First-principles data

crystal; space group; case; method; remark; result
ordered GeSe₀.₇₅S₀.₂₅; P1̄; Ga_{Ge}, ordered alloy, Wyckoff position 2i with 1 S and 2 Se neighbors at an average distance of 2.53 Å; HSE06; not checked against measurements; "highest stable charge state 1 e; q_min (lowest stable charge state) -1 e"
Au_6 cluster on monolayer MoTe₂; -; lowest-energy isomer identified, without surface reaction; GGA-PBEsol; "the same calculation in r2SCAN+rVV10 missed its lab check; the program warned about an electronic state"; energy to remove one atom from the cluster as an isolated adatom 1.85 eV
a-SiO₂ surface at a coverage of 4.1 OH/nm²; -; band of the bend of OH bonded to Hf and Si (one mode per cell) at the reacting site before the step O-H* + O-Hf(OH)3* → (O)2Hf(OH)2* + H2O (earlier: HfCl4 binds at O-H and loses Cl as HCl, then H2O replaces the grafted group's Cl with OH, releasing HCl (three times)), computational cell 1.5 nm² in area; r²SCAN+rVV10; "not checked against measurements; one small patch, and a learned potential made the glass"; infrared intensity per cell for polarization perpendicular to the surface 100 km/mol
silicon (100) surface in the 2×1 reconstruction with one hydrogen atom at each end of every dimer; -; etch step (*Si)2(*SiH)Si• + COF2(g) → (*Si)2(*SiH)SiF + COF(g) (the dangling bond taking F from COF2), simulation box with 1.18 nm² in-plane area; transition-state theory on rev-vdW-DF2//r²SCAN+rVV10; "r2SCAN+rVV10 missed its lab check on barriers; semilocal DFT tends to lower or remove radicals' barriers"; "decadic logarithm of the barrier-crossing frequency per vacant site in s⁻¹ from the gas at 1 Torr and 25 °C -8.5; decadic logarithm of the barrier-crossing frequency per vacant site in s⁻¹ from the gas at 1 Torr and 250 °C -3.7; decadic logarithm of the barrier-crossing frequency per vacant site in s⁻¹ from the gas at 1 Torr and 600 °C -0.8; log base 10 of the per-second reaction rate constant of the adsorbed species at 25 °C -1.1; log base 10 of the per-second reaction rate constant of the adsorbed species at 250 °C 4.8"
bare β-Mo2N(001); -; ordered monolayer of the amine C18H39N (R-NH2 → RNH2*, R = octadecyl), 5.54 molecules per nm², 1 per cell; r²SCAN+rVV10 on rev-vdW-DF2 geometries; "this kind of calculation missed its lab check; r2SCAN+rVV10's magnetism here may be an artefact; such changes were mostly too negative"; coating-induced work function change -2.54 eV
gaseous Sn(dmamp)2; -; name: bis(1-dimethylamino-2-methyl-2-propoxo)tin; G0W0@ωB97X-D3(BJ)//ωB97X-D3(BJ); not checked against measurements; "BE of occupied level 20 (levels counted from the highest, degeneracies grouped) 22.0 eV; BE of occupied level 21 (levels counted from the highest, degeneracies grouped) 22.5 eV; BE of occupied level 22 (levels counted from the highest, degeneracies grouped) 23.1 eV; BE of occupied level 23 (levels counted from the highest, degeneracies grouped) 24.1 eV; BE of occupied level 24 (levels counted from the highest, degeneracies grouped) 28.4 eV; BE of occupied level 25 (levels counted from the highest, degeneracies grouped) 29.2 eV"
hydroxylated β-Ga2O3(010), with 5.8 terminal OH and 5.8 bridging OH per nm²; -; "O atom (in C9H21O3Ti; bonded to C and Ti; accepting an H bond from O; one of 3 alike) of the adsorbed product of the step O-H* + Ti(OiPr)4 → O-Ti(OiPr)3* + iPrOH, coverage 0.73 per nm²"; r²SCAN ΔSCF on r²SCAN+rVV10 geometries; "not checked against measurements; the product may have lower forms"; "core-electron binding-energy shift of O 1s relative to O bonded to C and Ti in Ti(OiPr)4 vapour 0.08 eV; initial-state part of the O 1s shift (relative to O bonded to C and Ti in gaseous Ti(OiPr)4) 1.20 eV; final-state (screening) part of the O 1s shift (relative to O bonded to C and Ti in gaseous Ti(OiPr)4) -1.12 eV"
amorphous In-Ga-Zn-O (In:Ga:Zn = 1:2:1); -; "Ga atom (with a share of the trapped electrons; neighbours O at 1.85, 1.90 and 1.93 Å; nearest metal Ga at 2.48 Å; 1.8 Å from the defect) at an O vacancy (charge 0; the missing O was bonded to 1 In and 2 Ga; nearest metals Ga at 1.5 Å, Ga at 1.8 Å, In at 2.9 Å, In at 2.9 Å and Zn at 3.2 Å)"; HSE06 on r²SCAN geometries; "such values missed their lab check; a learned potential made the glass"; "NQCC C_Q for Ga-71 -17.0 MHz; η (EFG) 0.76"
3C-carborundum; -; Ga_{C}, charge state +1, 2 unpaired electrons, free-carrier scattering neglected, defect concentration 1 × 10²⁰ cm⁻³, T = 300 K, RTA; PBEsol (partly with r²SCAN force constants) + T-matrix and Boltzmann transport; "the same calculation in r2SCAN missed its lab check on dopants that give free carriers; the defect's scattering is probably a little low; leaves out scattering by the defect's spin or reorientation; may not be converged in the phonon mesh; rough, as its electronic state depends on the k-points; sensitive to a small gap between the defect's levels"; "frequency below which phonons carry 50% of the heat 1.8 THz; phonon MFP Λ at κ_cum/κL = 50% 2200 nm"
monoclinic HfO2; P21/c; C on O's site next to Si on Hf's site, on the O site with 4 Hf neighbours at a mean 2.20 Å, net spin 0 μB at charge +2 and 1 μB at charge +1, in a metastable form at charge +2; DD-r²SCAN; "it has rearranged away from the named sites; one charge is never the lowest (negative U); such barriers missed their lab check, and real ones can be far lower"; "height of the crossing point above the initial-state minimum in the configuration coordinate diagram, electron capture at q = +2 1.54 eV; activation barrier for capture of an electron at charge +2, Marcus model 1.26 eV"
amorphous In-Zn mixed oxide with a molar In-to-Zn ratio of 1:2; -; "O atom (bonded to 1 In and 3 Zn; 3.65 Å from the defect) at interstitial H (charge +1; as a hydroxyl; nearest metals Zn at 2.5 Å, Zn at 2.5 Å, Zn at 2.7 Å, Zn at 2.7 Å and In at 2.8 Å)"; r²SCAN; "such values missed their lab check; a learned potential made the glass"; "¹⁷O QCC (C_Q) -2.23 MHz; η (EFG) 0.65"
Ge (germanium); -; C_{Ge}–V_{Ge} pair, at the measured lattice, charge -2, spin 1, about Cs symmetry, nucleus: Ge with 1 C at 1.99 Å and 3 Ge at 2.48 to 2.51 Å, 1.99 Å from the atom with the most spin, mean of 3 alike; HSE06; -; "N↑ − N↓ in the atom's Voronoi cell -0.012 electrons; spin-up minus spin-down s occupation in the atom's PAW sphere -0.004 electrons; site-projected net spin of p character (PAW sphere) -0.019 electrons; integrated d spin density inside the atomic PAW sphere 0.010 electrons"
180° domain boundary on (101̄0) in wurtzite CuI; -; zigzag polarity-inversion boundary (IDB*), +3% strain along both axes perpendicular to the polar axis; GGA-PBEsol; "not checked against measurements; the functionals may have ended in unlike forms of the wall"; domain wall energy 37.7 mJ/m²
amorphous In-Zn oxide (In:Zn = 1:5); -; O atom (neighbours Zn at 1.87 Å (which has 4 O), Zn at 1.89 Å (4 O), Zn at 1.89 Å (4 O)), defect-free, quenched sample 1, rearranged to a lower form, 1 eV broadening, energy scale calibrated to ZnO's measured peak; LAK with a full core hole on r²SCAN geometries; "such values missed their lab check; a learned potential made the glass"; "oxygen K-edge XAS onset (0.25 Mb cross-section threshold) 531.53 eV; centre of gravity of the oxygen K-edge X-ray absorption spectrum over 528–548 eV 538.78 eV; oxygen K-edge absorption peak energy (1st of 3 peaks) 535.0 eV; O K-edge NEXAFS peak energy (2nd peak out of 3) 537.9 eV; energy of the 3rd of 3 peaks in the O K-edge XAS spectrum 545.6 eV"
N₆Ta₅; P6₃/mcm; Niᵢ; PBEsol on r²SCAN geometries; not checked against measurements; heat of solution of Ni from bulk nickel 2.25 eV
zinc-blende InP; F-43m; Se on P's site next to a vacancy of In, charge -1, spin 1/2, about Cs symmetry; HSE06; -; "summed spin population Σρ(In) 0.03 electrons; summed spin population Σρ(P) 0.96 electrons; summed spin population Σρ(Se) 0.00 electrons"
GaAs (gallium monoarsenide); -; Ga_{As}–Zn_{Ga} pair, net charge 0, electron spin 1/2, roughly Cs local symmetry; r²SCAN on HSE06 geometries; probably depends on the cell's size; "summed spin population Σρ(As) 0.47 electrons; summed spin population Σρ(Ga) 0.53 electrons; summed spin population Σρ(Zn) 0.00 electrons"
Al diffusion along the Σ7 (21-30)[0001] symmetric tilt grain boundary in hcp Ru; -; -; r²SCAN; this method missed its lab check; "activation energy for migration of the Al–vacancy pair on Ru sites along [45̄10] 2.58 eV; Em of the Al interstitial/interstitialcy along [0001] 1.07 eV"
bare (111)-oriented copper surface; -; F atom (bonded to 3 Cu of the surface) of the adsorbed product of the step MoF6 → MoF5* + F*, θ = 1.14 nm⁻²; RPBE ΔSCF on r²SCAN+rVV10 geometries; "its lab check passed, but had no case like this; may be in another magnetic state; the product may have lower forms"; F 1s BE (vs. EF, one-point calibration to experiment) 682.77 eV
the reaction H2* → 2 H* on Al-terminated Al3Ta(110) precovered with 8.6 CH3 per nm²; -; 1.4 nm² cell; harmonic transition-state theory on RPBE//rev-vdW-DF2; "the layer has a lower arrangement that the search missed; the saddle is mainly another motion than the bond's breaking"; "log10(k1/s⁻¹), forward step, T = 200 °C 1.3; log10(k1/s⁻¹), forward step, T = 300 °C 2.9; log10(k1/s⁻¹), forward step, T = 400 °C 4.1; log10 of the reactive uptake coefficient at 300 °C, excluding site blocking by the layer -9.5"
Si dangling bond back-bonded to three N atoms near the interface of Si₃N₄ on the polar faces of Al₀.₂₅Ga₀.₇₅N; -; 1.0 Å into the amorphous Si3N4 from interface 2, the N face, (000-1), of Al0.25Ga0.75N against Si3N4, total charge 0, reaction: Si-H + H′2 → Si-H′ + HH′; HSE06 + transition-state theory with a kT/h prefactor; "one path at one site in one model; not checked against measurements"; "log₁₀ of the forward reaction rate (s⁻¹) including zero-point energy at 125 °C -8.9; log₁₀ of the forward reaction rate (s⁻¹) including zero-point energy at 400 °C 0.2; common logarithm of the zero-point-corrected back-reaction rate in s⁻¹ at 125 °C -17.8; common logarithm of the zero-point-corrected back-reaction rate in s⁻¹ at 400 °C -5.0"
solid MnCl₂; R-3m; etch reaction MnCl2(s) + 2 HNMe2(g) → Mn(NMe2)2(g) + 2 HCl(g); RPBE//r²SCAN+rVV10; only r2SCAN+rVV10 has a lab check's verdict; overall reaction energy per atom removed 3.47 eV
Cl diffusion along the coincidence interface of Cu(111) with C-terminated 3C-SiC(-1-1-1); -; commensurate 13:9 interface supercell, rotated 13.9°, SiC strained -1.4%/-1.4%; GGA-PBEsol; "the same calculation in r2SCAN missed its lab check; an idealized interface"; "relative energy of substitutional Cl, referenced to the most stable Cl state there 0.01 eV; E(Cl_Cu + V_Cu pair) − E(most stable Cl state there) 0.00 eV"
Mo(acac)3* ⟶ Mo(CH₃C(O)CC(CH₃)O)(acac)2* + H* over Mo(110) at a precoverage of 24.0 B nm⁻²; -; 1.75 nm² cell, acac: acetylacetonate; harmonic transition-state theory on RPBE//rev-vdW-DF2; "the search may have missed a lower arrangement of the layer; may be too fast, as any rise to the separated fragments isn't counted"; log10 of the fraction of gas-phase collisions with the surface that lead to reaction at 300 °C -21.8